m-hafnium(IV) oxide, substitutional gold on the hafnium site, charge +2, spin 1/2, about C1 symmetry, nucleus: O with 3 Hf at 2.06 to 2.11 Å, 2.59 Å from the atom with the most spin; r2SCAN on HSE06 geometries (remark: in a test radical the isotropic part was over 25% off the all-electron value); isotropic hyperfine interaction with the oxygen-17 nucleus: -19.2 MHz; axial component of the ¹⁷O hyperfine tensor, (A∥ − A_iso)/2: -20.2 MHz
bare W(110), reaction Mo(CO)6 → Mo(CO)5* + CO* at a full inhibitor layer of octylphosphonic acid (bound by OctPO3H2 → PC8H18O3* + ½ H2; 5.4 per nm²), 1.48 nm² cell; optB88-vdW//r2SCAN+rVV10 (remark: not checked against measurements; from a constrained structure, not a true saddle; the inhibitors move aside, over an unknown barrier); transition-state level, with the zero of energy at the separated reactants: 8.90 eV; ΔE‡ (from the adsorbed state): 9.61 eV; TS energy on the inhibited surface relative to that on the uninhibited surface, each at its best site: 13.40 eV
isolated slab with 6 metal-atom layers built from bulk ferroelectric Pca21 Hf0.5Zr0.5O2 in the (100) orientation, polar c axis, alternating Hf and Zr planes, under +1.5% biaxial strain, clean surfaces; r2SCAN+rVV10 (remark: not checked against measurements; it may have no barrier to the lower form; only metastable); average metal–oxygen bond distance for O bonded to 2 cations at the positively poled surface: 2.03 Å; average Bader charge on O atoms bonded to 2 cations at the positively polarized surface: -1.27 e; average metal–oxygen bond distance for O bonded to 3 cations at the positively poled surface: 2.11 Å; average Bader charge on O atoms bonded to 3 cations at the positively polarized surface: -1.32 e; average metal–oxygen bond distance for O bonded to 4 cations at the positively poled surface: 2.25 Å; average Bader charge on O atoms bonded to 4 cations at the positively polarized surface: -1.34 e
elemental silicon, iron in an interstitial position complexed with hydrogen in an interstitial position, charge +1, spin 1, about Cs symmetry, nucleus: Si with 4 Si at 2.34 to 2.36 Å and 1 H at 2.41 Å, 4.63 Å from the atom with the most spin; r2SCAN on HSE06 geometries (remark: the isotropic part lacks core polarization); Fermi-contact hyperfine coupling a for silicon-29: 11.2 MHz; b(²⁹Si) (A∥ = a + 2b): 0.45 MHz
hexagonal cobalt metal [P63/mmc], (0001) cleavage through a layer of interstitial H, 38.25 H atoms/nm² (2 per primitive in-plane cell), charge-neutral supercell, cleaved between atomic layers 1.98 Å apart; RPBE on rescaled PBEsol geometries (remark: not checked against measurements); change in the work of rigid separation from the pure host value, per hydrogen atom: -0.21 eV; critical cleavage stress σc for rigid separation, estimated at the PBEsol peak-stress opening: 26.6 GPa; relative shift of the maximum traction from the pure-crystal value, estimated at the opening of maximum traction in PBEsol: -7.6 %
amorphous phase of In-Ga-Zn-O with 1:1:4 cation stoichiometry, O atom (bonded to 2 Ga and 1 Zn at 1.83 to 1.96 Å), quenched sample no. 2, free of defects; r2SCAN with semicore states (remark: such values missed their lab check; a learned potential made the glass); oxygen-17 quadrupolar coupling C_Q: 4.88 MHz
the gas-phase dissociative ionization e⁻ + SiOFBr → SiOF⁺ + Br + 2 e⁻; ωB97M-V//ωB97X-D3(BJ) (remark: not checked against measurements); thermochemical threshold at 0 K: 13.68 eV
amorphous phase of In-Ga-Zn-O with 1:4:1 cation stoichiometry, O atom (neighbours Ga at 1.93 Å (which has 4 O), Zn at 1.97 Å (4 O), In at 2.24 Å (5 O), In at 2.25 Å (4 O); 2.79 Å from the defect) at an O vacancy (charge 0; the missing O was bonded to 1 In and 2 Ga; nearest metals In at 1.1 Å, Ga at 1.5 Å, Ga at 3.2 Å, Ga at 3.3 Å and Ga at 3.4 Å); r²SCAN (remark: not checked against measurements; a learned potential made the glass; includes a lasting rearrangement of the glass; with the core hole its sign may differ); initial-state O 1s core-level binding energy shift relative to the O average in the defect-free film: 0.49 eV; defect-induced initial-state shift in the O 1s binding energy of the same atom: 0.65 eV
a-InGaZnO4 (cooling rate 270 K/ps), O atom (bonded to 1 In and 3 Zn; 3.10 Å from the defect) at an O vacancy (charge +2; the missing O was bonded to 1 In, 1 Ga and 1 Zn; nearest metals In at 2.6 Å, Zn at 2.7 Å, Zn at 2.8 Å, Ga at 2.9 Å and In at 3.1 Å); r²SCAN (remark: not checked against measurements; a learned potential made the glass; includes a lasting rearrangement of the glass; without the cell's charged background, about 0.2 eV higher per unit of positive charge; with the core hole its sign may differ); initial-state O 1s core-level binding energy shift relative to the O average in the defect-free film: -0.04 eV; defect-induced initial-state shift in the O 1s binding energy of the same atom: 0.45 eV
gas-phase protolytic ligand exchange between AlCl3 and (CH3)3CNH2 forming Al((CH3)3CNH)Cl2 and HCl; ωB97X-D3(BJ); d(Al-Cl) for the reacting bond of reactant 1: 2.07 Å; Mayer bond order in reactant 1 of the Al–Cl bond involved in the reaction: 1.27; Hirshfeld partial charge on the Al atom of the first reactant: 0.54 e; reacting H-N bond distance in reactant 2: 1.02 Å; Mayer bond order of the second reactant's reacting hydrogen–nitrogen bond: 0.99
the reaction MoO2Cl2* + H* → MoO2Cl* + HCl* on Mo(111); harmonic transition-state theory on r2SCAN+rVV10//rev-vdW-DF2 (remark: the same calculation in rev-vdW-DF2 missed its lab check on barriers; probably too high; only an estimate, as no saddle converged; a reactant or product has no intact minimum); log10 of the site-normalized forward rate constant in s⁻¹ at unit coverages, 200 °C: -15.2; log10 of the site-normalized forward rate constant in s⁻¹ at unit coverages, 300 °C: -9.9; log10 of the site-normalized forward rate constant in s⁻¹ at unit coverages, 400 °C: -6.1
gas-phase protolysis CoCp2 + CH3OH → Co(CH3O)Cp + CpH; r2SCAN-D4//ωB97X-D3(BJ) (remark: the same calculation in ωB97M-V missed its lab check on activation energies; the saddle lies below the separated products); ΔH‡(298 K) relative to separated reactants on the doublet surface: 78.3 kJ mol⁻¹
low-cristobalite SiO2 (101) facet terminated by single silanols at 4.9/nm², O atom (in C9H24HfN3O3; bonded to O and C; accepting 2 H bonds from O) of the adsorbed product of the step O-Hf(NEtMe)3* + O3 → O-Hf(NEtMe)2(NMeCHMe-OOOH)* (earlier: Hf(NEtMe)4 binds at O-H and loses NEtMe as HNEtMe), areal coverage of 0.61 per square nanometer; r2SCAN+rVV10 (remark: the product may have lower forms); internuclear distance of the oxygen-oxygen bond: 1.50 Å; O-C bond distance: 1.52 Å; minimum H-to-acceptor distance in H-bonds accepted from oxygen donors: 1.74 Å; height relative to the topmost heavy atom of the surface before adsorption: 1.3 Å
a-Ta2O5 with an OH site density of 4.7 sites/nm², HfCl4 adsorbed on a full inhibitor layer of ethanol (bound by EtOH + OH* → C2H5O* + H2O; 4.7 per nm²), less one molecule per cell,, surface cell area 1.27 nm², p = 10 Pa; transition-state theory on optB88-vdW//r2SCAN+rVV10 (remark: not checked against measurements; one patch of a glass that a learned potential made; the slab has a lower form; with estimated vibrations); common logarithm of the fraction of sites occupied by the intact molecule at equilibrium at 250 °C, disregarding reactions: -1.1
reaction SiCl2I2* → SiCl2I* + I* on Si-terminated ZrSi2(021) (axes c < a < b); harmonic transition-state theory on r2SCAN+rVV10//rev-vdW-DF2 (remark: the same calculation in rev-vdW-DF2 missed its lab check on barriers; the saddle is mainly another motion than the bond's breaking); log10 of the forward rate constant in s⁻¹ at 200 °C: 12.1; log10 of the forward rate constant in s⁻¹ at 300 °C: 12.0; log10 of the forward rate constant in s⁻¹ at 400 °C: 12.0; log10 of the backward rate constant in site⁻¹ s⁻¹ at 300 °C and unit coverages: -5.2; log10 of the reactive sticking coefficient at 300 °C: -0.1
Si-terminated HfSi(210) (lattice constants b < c < a) with adsorbed HCHO; detailed balance with unit sticking on rev-vdW-DF2 (remark: this method missed its lab check on binding energies); log₁₀ of the desorption rate coefficient in s⁻¹ at 200 °C: -2.4; log₁₀ of the desorption rate coefficient in s⁻¹ at 300 °C: 1.0; log₁₀ of the desorption rate coefficient in s⁻¹ at 400 °C: 3.3